DFT results

Within r²SCAN+U, by a search for non-collinear orders, BiCuO3 (Fd-3m, No. 227) is found to have a M_tot (noncollinear) of 0.00 μB per formula unit.
Within r²SCAN+U, CoWO4(CO2) (Pc, No. 7) is found to have a largest local moment of 2.61 μB, a μ_0M_s of 0.00 T and an E(lowest non-FM order) − E(FM) of -5 meV per magnetic atom.
RhVO4 (I41md) was studied in DFT (r2SCAN), where its atomic volume equals 10.1 A^3/atom.
Cr2AuC MAX phase was studied in DFT (r2SCAN), where its E(lowest non-FM order) − E(FM) equals -211 meV per magnetic atom.
Within DFT (r2SCAN), NbMnAs (Pnma, No. 62) is found to have a bulk modulus K of 156 GPa.
double perovskite LiLa2TaO6 was studied in evGW0, where its computed Eg equals 7.01 eV.
Within DFT (r2SCAN), MnGeTe3 (C2/m, No. 12) is found to have a net spin moment of 0.80 μB/atom.
Within DFT (r2SCAN), Ir2PdGe (Cmcm, No. 63) is found to have a net spin moment of 0.00 μB/atom.
Within r²SCAN+U, BaNi2HfO6 (Cm) is found to have a net spin moment of 0.00 μB/atom.
Within DFT (r2SCAN), Mn4NiIr (P4/mmm, No. 123) is found to have a ΔEf of -0.28 eV per atom.
The (10-17) surface of Ta2Mn3Al (R-3m) was studied in DFT (r2SCAN), where its surface energy σ equals 2.59 J m-2.
ZnV3O7 (Pnma, No. 62) was studied in r²SCAN+U, where its bulk modulus K equals 81 GPa.
YZn2MoO6 (Pca21, No. 29) was studied in DFT (r2SCAN), where its atomic volume equals 12.3 A^3/atom.
Within DFT (PBEsol), YFeGeH (P4/nmm) is found to have a rigidity modulus of 69 GPa and a Young's modulus E of 170 GPa.
Hf10MnSb5 (I422, No. 97) was studied in DFT (r2SCAN), where its density equals 12.09 g/cm3, its energy relative to competing phases equals -14 meV/atom, its cohesive energy (E_coh) equals 5.49 eV per atom and its electronic density of states at the Fermi level N(EF) equals 0.66 per eV per atom.
layered hexagonal aluminium nitride was studied in DFT (r2SCAN), where its bulk modulus K equals 225 GPa. Experimentally, AlN (4-coordinated, P63mc) has a bulk modulus of 194 GPa.